Simulation summary

In<sub>2</sub>S<sub>4</sub>Sr (No. 70) was studied in r²SCAN, where its shear modulus equals 20 GPa and its Young's modulus equals 51 GPa.
Within r²SCAN, the (111) surface of Ir3BeGa2 (P4mm) is found to have a surface energy of 1.98 J/m².
Within r²SCAN, a (31-4)-oriented Ba<sub>4</sub>Ca<sub>4</sub>F<sub>19</sub>H<sub>5</sub>Sr<sub>4</sub> surface (No. 5) (remark: may be polar) is found to have a surface energy of 0.64 J/m².
Within r²SCAN, a (110)-oriented C<sub>8</sub>Sc<sub>3</sub>V<sub>7</sub> surface (No. 87) is found to have a surface energy of 2.15 J/m².
KNaNb<sub>2</sub>Te<sub>4</sub> (No. 11) was studied in r²SCAN+rVV10, where its net moment equals 0.00 μB per atom.
GeO<sub>4</sub>V (No. 65) was studied in r²SCAN, where its largest atomic moment equals 0.76 μB, its magnetisation equals 0.00 T and its lead of parallel spins over the best other order equals -24 meV per magnetic atom.
BaN2 (I4/mmm) was studied in r²SCAN+rVV10, where its largest atomic moment equals 0.23 μB, its magnetisation equals 0.00 T, its size of the spin polarisation at Fermi level equals 0.00 % and its lead of parallel spins over the best other order equals -52.7 meV per magnetic atom.
Within r²SCAN, CsO<sub>32</sub>RbSb<sub>2</sub>Te<sub>6</sub>Zn<sub>8</sub> (No. 2) is found to have a mean surface energy of the equilibrium shape of 0.48 J/m², a share of the equilibrium shape on its main form of face of 39 %, a flatness of the equilibrium shape of 1.37, an elongation of the equilibrium shape of 2.47, a sphericity of the equilibrium shape of 0.78 and a formation energy of a 5 nm particle of -1.311 eV per atom.